Compound & Space group & Method & E$_{form}$ [eV per atom] \\
\hline
LuO$_{2}$H & R$\bar{3}$m, No. 166 & HSE & -2.63 \\
Ag$_{2}$GeTe$_{2}$Se & Cmc2$_{1}$, No. 36 & HSE06+D3 & -0.09 \\